First-principles data

| formula | system | functional | remark | result |
|---|---|---|---|---|
| bare Ru(0001) | reaction [C2H3O2]* + Ru(dmbd)(CO)3 → [C2H3O2]Ru(dmbd)(CO)2* + CO (Ru(dmbd)(CO)3 = tricarbonyl(2,3-dimethylbutadiene)ruthenium) at a full inhibitor layer of acetic acid (bound by AcOH → C2H3O2* + ½ H2; 7.6 per nm²), 1.57 nm² cell | optB88-vdW//r2SCAN+rVV10 | not checked against measurements | reaction energy with the products still adsorbed, referenced to the separated reactants 1.58 eV; reaction energy from the separated reactants to the separated products 1.62 eV |
| reaction MoO(PhMe)* → Mo(PhMe)* + O* on Mo(110) | - | optB88-vdW//rev-vdW-DF2 | this method puts whole depositions too far uphill | ΔE_rxn (species adsorbed separately) -0.16 eV |